We ran r²SCAN on Ni<sub>8</sub>Rh<sub>3</sub> (C2/m) and found that its average volume per atom is 11.6 A^3/atom.

We ran Boltzmann equation in r2SCAN, with S's mass set to 12 on CdInPS (R3m) (temperature: 300, mass of: S, mass: 12.0) and found that its κ<sub>l</sub>,avg (300 K, BTE, r2SCAN, mass of one element modified) is 19.84 W m⁻¹ K⁻¹, its largest eigenvalue of κ<sub>lat</sub> (r2SCAN, phonon BTE, T = 300 K, one element's mass altered) is 20.00 W m⁻¹ K⁻¹, its κ<sub>lat</sub> along the lowest-conductivity axis (T = 300 K, BTE, r²SCAN, mass of one atomic species changed) is 19.52 W m⁻¹ K⁻¹, its κ<sub>lat</sub> anisotropy ratio (max/min) at 300 K from the r2SCAN phonon BTE with mass substitution on a single element is 1.02, its κ<sub>lat</sub> (avg., isotopically pure, 300 K, r2SCAN-BTE, mass of one element modified) is 20.49 W m⁻¹ K⁻¹ and its mean fractional linewidth ⟨Γ/ω⟩ at T = 300 K from the phonon BTE (r2SCAN, one element assigned a different mass) is 0.80 %.

When Fe<sub>3</sub>CrV<sub>4</sub>O<sub>16</sub> (P2/m) is calculated with r2SCAN+U (remark: without LO-TO splitting), the top zone-centre optical mode is 995 1/cm.

We ran Meep, on r2SCAN with the gap of HSE06 on orthorhombic In<sub>2</sub>Mo<sub>3</sub>O<sub>12</sub> and found that its 193 nm extinction ratio as a wire-grid polarizer is 35.5 dB and its optical transmission through the wire-grid polarizer (WGP) at 193 nm is 24 %.

We ran r²SCAN on MgZnGa<sub>2</sub> (Pnma) and found that its theoretical density is 5.52 g/cc, its energy above the convex hull of competing phases is 36 meV/atom, its cohesive energy is 2.30 eV/atom and its Fermi-level density of states is 0.26 per eV per atom.

We ran r²SCAN on CuGaSeS (I212121) and found that its electronic dielectric permittivity ε<sub>el</sub> (r2SCAN meta-GGA) is 8.29.

We ran the Boltzmann equation for a metal (on r2SCAN's electron-phonon coupling, with PBEsol's spin-orbit correction) on L12 TaRh<sub>3</sub> (Pm-3m) and found that its r2SCAN electron mean free path at 300 K, including any spin-orbit correction is 13.3 nm, its ρ<sub>ph</sub>(300 K) from r2SCAN with any SOC correction is 8.78 micro-ohm cm, its r2SCAN resistivity of a square wire of width 8 nm at 300 K, including any spin-orbit correction is 21.2 micro-ohm cm, its electron transport relaxation time τ<sub>tr</sub> at 300 K (Drude model, r2SCAN, incl. any SOC correction) is 18.1 fs, its ratio of worst-direction to best-direction resistivity in r2SCAN, after any SOC correction is 1.00 and its phonon-limited resistivity at 300 K along the most conductive direction (r2SCAN, with any spin-orbit correction) is 8.78 micro-ohm cm.

When Sn<sub>2</sub>SiTe<sub>6</sub> (C2/c) is calculated with r2SCAN+rVV10, the compression modulus is 17 GPa.

When Ga<sub>3</sub>AlP<sub>4</sub> (P-43m) is calculated with HSE06, the calculated lowest direct bandgap is 2.30 eV.

We ran AMSET without the carriers' screening of phonons (r2SCAN's bands fitted to HSE06's, with spin-orbit coupling) on Mg<sub>2</sub>CdO<sub>3</sub> (P-3m1) and found that its AMSET electron drift mobility at T = 900 K is 13 cm²/(V s), its maximum n-type power factor at 900 K (AMSET) is 2.1 μW/(cm K²), its AMSET thermopower at n = 10¹⁹ cm⁻³ and T = 900 K is -272 uV/K, its peak dimensionless figure of merit for electron carriers at 900 K with an assumed phonon thermal conductivity κ<sub>ph</sub> is 0.16, its second-best-axis μ<sub>n</sub> at 900 K computed with AMSET is 12 cm²/(V s) and its polar optical phonon scattering rate of electrons in the pure crystal at 900 K is 371.3 per ps.

We ran r²SCAN on Mn2Co3Al (P-3m1) and found that its average volume per atom is 11.4 A^3/atom.

When Pm<sub>2</sub>Mg<sub>3</sub>Hg<sub>3</sub> (R3m) is calculated with r²SCAN, the phonon-limited resistivity along the most conductive direction at 300 K is 24.31 micro-ohm cm.

We ran r²SCAN on ErFe4Ge2 (Pnnm) (remark: 4f moments left out) and found that its magnetic moment per atom is 1.39 μB/atom.

When Li<sub>3</sub>YAs<sub>2</sub> (P-3m1) is calculated with r²SCAN, the calculated VBM–CBM gap is 0.48 eV.

When Ga<sub>2</sub>AsSe (P4/mmm) is calculated with r²SCAN, the calculated VBM–CBM gap is 0.00 eV.

When Tb<sub>2</sub>SeS<sub>2</sub> (Immm) is calculated with r²SCAN, the shear modulus is 27 GPa and the E-modulus is 71 GPa.

When ScSe2 (C2/m) is calculated with r²SCAN, the E<sub>f</sub> is -1.58 eV/atom.

When Tl<sub>2</sub>SrO<sub>4</sub> (Pnma) is calculated with HSE06, the calculated VBM–CBM gap is 1.24 eV.

When BiO(IO<sub>3</sub>) (Pca2<sub>1</sub>) (wavelength: 1064) is calculated with at 1064 nm, r2SCAN carried to HSE06's gap by Miller's rule, the largest effective nonlinear optical coefficient d<sub>eff</sub> under phase matching at 1064 nm is 5.10 pm/V, the nonlinear optical figure of merit d²/n³ for phase matching at 1064 nm is 2.26 pm²/V², the powder d<sub>eff</sub> (λ = 1064 nm) is 7.82 pm/V and the maximum second-order NLO coefficient d with the second harmonic co-polarized with the 1064 nm pump is 13.36 pm/V.

We ran r²SCAN on Cu<sub>4</sub>Te<sub>5</sub>S (Pmmn) and found that its E<sub>f</sub> is -0.02 eV/atom.

When Mg<sub>2</sub>Si<sub>2</sub>AsP<sub>3</sub> (C2) is calculated with Boltzmann equation in r2SCAN, the wave-like tunneling fraction of the lattice thermal conductivity at 300 K from the Boltzmann transport equation with r2SCAN is 0.53 %, the κ<sub>L</sub>,max/κ<sub>L</sub>,min at 300 K (r2SCAN, BTE) is 1.21, the lattice contribution to the thermal conductivity along the least conducting axis at 300 K, calculated by solving the BTE with the r²SCAN functional is 18.42 W m⁻¹ K⁻¹, the r2SCAN BTE mode-averaged phonon linewidth normalized by frequency at 300 K is 0.62 % and the avg. lattice thermal conductivity (LTC) at 300 K with the r2SCAN meta-GGA is 19.9 W m⁻¹ K⁻¹.

We ran HSE06 on KPt<sub>2</sub>S<sub>3</sub> (R-3m) and found that its calculated lowest direct bandgap is 2.08 eV and its calculated E<sub>g</sub>^SOC is 2.00 eV.

When K<sub>3</sub>I<sub>2</sub>Br (P-3m1) is calculated with r²SCAN, the m*<sub>DOS</sub>,e is 0.37 m0, the density of states effective mass of holes m<sub>dh</sub> is 4.47 m0, the smallest splitting between the lowest and next conduction bands near the conduction band minimum is 1.20 eV, the m*<sub>e</sub> along the lightest axis is 0.37 m0, the heaviest principal electron mass is 0.38 m0 and the abs(E<sub>c</sub>↑ − E<sub>c</sub>↓) is 0.00 eV.

We ran r2SCAN, for the best-conducting or the mean polarisation on Fe<sub>5</sub>Al<sub>6</sub> (I4/mmm) (remark: above a zero of ε1 at 0.92 eV that is too damped to count) and found that its lowest plasmon resonance energy (max-conductivity or avg. polarization) is 19.62 eV.